First-principles data

Q: What does r²SCAN+rVV10 give for rhombohedral TlLa2I2 in R-3m?
A: The calculated energy gap is 0.00 eV.

Q: What does DFT-HSE06 give for orthorhombic BaGe2O5 in Cmce?
A: The calculated smallest direct gap is 3.98 eV.

Task: estimate the HSE06+D3 result for Sr2MgTeO6 in C2/m.
Answer: enthalpy of formation -2.52 eV per atom

Task: estimate the r²SCAN+rVV10 result for a (0001) slab of rhombohedral CuSiSbTe in R3m.
Answer: surface energy per unit area 0.46 J/m^2

Q: What does r²SCAN+rVV10 give for Ca4Bi2O in I4/mmm?
A: The total magnetic moment per atom is 0.00 μB per atom.

Task: estimate the r²SCAN+rVV10 result for monoclinic HfWO4 in C2/m.
Answer: compression modulus 178 GPa

Task: estimate the DFT-r2SCAN result for monoclinic Sr3Pb2MgO8 in Pm.
Answer: crystallographic density Dx 6.59 g/cm³, decomposition energy (negative if stable) 79 meV atom⁻¹ and cohesive energy (E_coh) 4.69 eV per atom

Q: What does r²SCAN, against HSE06's band edges give for a Co dopant on an In site (Co_In) in orthorhombic InS in Pnnm?
A: The donor transition level below the conduction band minimum is 1.78 eV, the acceptor level above the VBM is 0.76 eV, the trap depth of the deepest defect level, relative to the nearest band edge is 0.76 eV, the defect emission peak energy is 1.12 eV and the defect capture barrier Eb (classical) is 0.99 eV.

Task: estimate the DFT-HSE06 result for trigonal ZnAlSbTe in P3m1.
Answer: calculated smallest direct gap 1.51 eV and bandgap calculated with spin–orbit coupling (SOC) 1.30 eV

Task: estimate the DFT-HSE06 result for LiBi3S5 in C2/m.
Answer: calculated smallest direct gap 1.75 eV and bandgap calculated with spin–orbit coupling (SOC) 0.98 eV

Q: What does r²SCAN+rVV10 give for MgZnO2 in Pna21?
A: The enthalpy of formation is -2.28 eV per atom.

Q: What does DFT-r2SCAN give for a (1 1 1) slab of orthorhombic Sr2PdSn6 in Cmce?
A: The vacuum work function is 3.71 eV.

Q: What does r²SCAN+rVV10 give for cubic ordered HgTe0.875S0.125 in F-43m?
A: The enthalpy of formation is -0.15 eV per atom.

Q: What does DFT-r2SCAN give for a (1 1 0) slab of monoclinic ZrSi2O6 in C2/c (remark: about 1.4 eV more on a face of like energy)?
A: The depth of the conduction band minimum below the vacuum level in semilocal DFT is 1.84 eV and the ionisation energy I at the semilocal level is 7.43 eV.

Task: estimate the r²SCAN+rVV10 result for Ba2MgBr6 in P21/c.
Answer: total magnetic moment per atom 0.00 μB per atom

Q: What does DFT-r2SCAN give for tetragonal PrFeGe3 in I4mm?
A: The average energy of a set of vacancies is 1.49 eV.

Task: estimate the DFT-r2SCAN result for monoclinic Cd24Zn7NiO32 in Cm.
Answer: compression modulus 116 GPa

Q: What does DFT-r2SCAN give for triclinic SrZr8Nb7C16 in P-1?
A: The compression modulus is 248 GPa.

Q: What does r²SCAN+U give for a (0001) slab of rhombohedral NaBi2FeO6 in R3 (remark: may be polar)?
A: The surface energy per unit area is 0.70 J/m^2.

Q: What does the study of adsorption in HSE06+D4 (starting from r²SCAN's structures) give for a (1 0 3) slab of orthorhombic LaRh5P2 in Immm?
A: The H adsorption energy (HSE06+D4) is -0.93 eV, the HSE06-D4 adsorption energy of CO is -2.33 eV and the difference in adsorption energies (H minus CO) at the HSE06-D4 level is 1.40 eV.

Task: estimate the r²SCAN+rVV10 result for triclinic Ba2GaHP4O14 in P-1.
Answer: shear modulus of elasticity 34 GPa and elastic modulus (E) 89 GPa

Q: What does DFT-r2SCAN give for a (1 0 -1) slab of triclinic AuGe15Te8Se8 in P1?
A: The surface energy per unit area is 0.22 J/m^2.

Q: What does the study of doping limits (r²SCAN, against HSE06's band edges) give for zinc-blende BeO?
A: The CBM energy minus n-type Fermi-level pinning energy is 1.48 eV, the VBM-referenced Fermi energy at the hole-doping limit is 0.63 eV and the lesser of the p-type doping limit above EV and the n-type doping limit below EC is 0.63 eV.

Q: What does DFT-r2SCAN give for tetragonal Gd3Cu2ZnSb4 in I-42d?
A: The compression modulus is 75 GPa.